r2SCAN run on Si(001)/Si4O5N2 interface, Si dangling bond (backed by three Si, a model of the Pb1 centre) near the interface, 1.0 Å into the Si from interface 2, total charge +1, reaction: Si-H → bare Si + H in a nearby bond (remark: one path at one site in one model; the products have a lower arrangement; the same calculation in HSE06 missed its lab check) finished: energy of the final state relative to the neutral passivated site alone and a hole at the valence edge of Si = 1.99 eV